With MGGAC, we obtain for Re_Al (site 3 of 3) in Al4CO4 [Cmc2_1] (1 in 16) a total spin moment ms of the cell of 2.028 μB and a max. atomic spin moment ms of 1.409 μB.
With DFT (r2SCAN), we obtain for In_Hf in MoV2HfO10 [Pmn2_1] (1 in 4) a total spin moment ms of the cell of 1 μB and a max. atomic spin moment ms of 0.373 μB.